Crystal  Symmetry  Functional  Remark  ΔH_f [eV/atom]
BaSrCa2P2O  I4mm  HSE06  -  -1.78
MgYCu2  Fm-3m  revTPSS  -  -0.14
HfZrSnS6  P312  r2SCAN+D3(BJ)  -  -1.40
fergusonite LaNbO4  C2/c  r2SCAN  doubtful: it includes the strain energy of another functional's geometry  -3.49
TiIrRhCu  F-43m  PET-OMAD-S (machine-learned potential)  -  -0.51
iron dicarbide  Pmmn  LDA  doubtful: it includes the strain energy of another functional's geometry  0.43
Ba2Ag2AsSb  P-6m2  PET-MAD-S 1.6 (machine-learned potential)  -  -0.94
LuNiCuZn  R3m  r2SCAN  -  -0.30
Mg3PI3  Pm  PBEsol  -  -0.94
BaAg2As2  I4/mmm  PBEsol  -  -0.51
LaAuOS  Cmme  TPSS  doubtful: it includes the strain energy of another functional's geometry  -2.01
Cs2RbKH4  P4/mmm  HSE06  -  -0.17